| Compound | Symmetry | Case | Theory | Remark | log10 of the vacancy concentration per host atom required to trap 50% of the Ar at 100 °C | log10 of the vacancy concentration per host atom required to trap 50% of the Ar at 400 °C | log10 of the vacancy concentration per host atom required to trap 50% of the Ar at 800 °C |
|---|---|---|---|---|---|---|---|
| CoSi2 (cobalt disilicide) | Fm-3m | bound Ar–vacancy pair, with the vacancy on the Si site, | r2SCAN+rVV10 on rescaled r2SCAN geometries | not checked against measurements | -29.4 | -16.2 | -10.1 |
| WN (tungsten mononitride) | Pm-3m | bound Ar–vacancy pair, with the vacancy on the W site, | PBEsol on rescaled r2SCAN geometries | not checked against measurements; the lowest interstitial has a host atom off its site, which may take a high barrier to reach; in the undisturbed crystal it would dissolve less, bind to vacancies much more strongly and perhaps move faster; the small cell strains the interstitial, raising its energy | -77.2 | -42.8 | -26.9 |
| TaC (tantalum monocarbide) | Fm-3m | bound Ar–vacancy pair, with the vacancy on the Ta site, | r2SCAN | not checked against measurements; the small cell strains the interstitial, raising its energy | -80.2 | -43.9 | -27.1 |